Calculated properties

revTPSS run on double perovskite FeCrLa₂O₆ (R3̄), under uniaxial strain of -2% in the [0001] direction (remark: not the ground state) finished: mean density of states in a window of roughly ±0.2 eV centred on EF = 0.414 states/eV per atom, spin polarization ratio near the Fermi energy = 11.16 %, largest local spin magnetic moment μ_spin = 3.925 μ_B
r2SCAN meta-GGA run on AgPt (P6̄m2), +2.25% strain along [0001], no Poisson relaxation finished: mean density of states in a window of roughly ±0.2 eV centred on EF = 0.383 states/eV per atom, mean magnitude of the group velocity on the Fermi surface = 9.137 10⁵ m/s, strain energy per atom = 6.036 meV per atom, uniaxial stress (tension positive) = 5.330 GPa
DFT (PBEsol) run on η-Hf₃N₂ finished: mean density of states in a window of roughly ±0.2 eV centred on EF = 0.319 states/eV per atom
DFT (PBE) run on VTaTi₂Si₄ (Pmm2), +1% (001) biaxial strain finished: mean density of states in a window of roughly ±0.2 eV centred on EF = 0.509 states/eV per atom
revPBE run on FeCo₃ (Pm3̄m) finished: mean density of states in a window of roughly ±0.2 eV centred on EF = 1.010 states/eV per atom, mean magnitude of the group velocity on the Fermi surface = 3.206 10⁵ m/s, spin polarization ratio near the Fermi energy = -70.45 %, largest local spin magnetic moment μ_spin = 2.630 μ_B
DFT (PBE) run on Pd3Au3Sn2 (Pmm2) finished: mean density of states in a window of roughly ±0.2 eV centred on EF = 0.398 states/eV per atom
PBE+D3(BJ) run on TiWS₂Se₂ (Cm) finished: mean density of states in a window of roughly ±0.2 eV centred on EF = 0.440 states/eV per atom
RPBE run on Mo₂WTaP₄ (Pmm2), +1.6% (001) biaxial strain finished: mean density of states in a window of roughly ±0.2 eV centred on EF = 0.402 states/eV per atom, strain energy per atom = 10.06 meV per atom, mean in-plane stress σ∥ (positive = tensile) = 6.485 GPa
DFT (PBEsol) run on Ga₃BSb₄ (R3m) finished: mean density of states in a window of roughly ±0.2 eV centred on EF = 0.038 states/eV per atom
DFT (PBEsol) run on NiAgZr₂ (P4/mmm) finished: mean density of states in a window of roughly ±0.2 eV centred on EF = 1.067 states/eV per atom, mean magnitude of the group velocity on the Fermi surface = 3.952 10⁵ m/s, shear modulus (VRH average) = 32.21 GPa, modulus of elasticity (Hill average) = 88.92 GPa, elastic stiffness coefficient c11 = 140.7 GPa, elastic stiffness coefficient c12 = 107.0 GPa
revPBE run on SrCoAsO2 (P4/mmm) finished: mean density of states in a window of roughly ±0.2 eV centred on EF = 1.011 states/eV per atom, spin polarization ratio near the Fermi energy = -47.34 %, largest local spin magnetic moment μ_spin = 1.447 μ_B
DFT (PBEsol) run on Al₂CoRu (Fm3̄m), under uniaxial strain of -1.6% in the [111] direction finished: mean density of states in a window of roughly ±0.2 eV centred on EF = 0.512 states/eV per atom, mean magnitude of the group velocity on the Fermi surface = 4.666 10⁵ m/s, strain energy per atom = 3.420 meV per atom, uniaxial stress (tension positive) = -5.638 GPa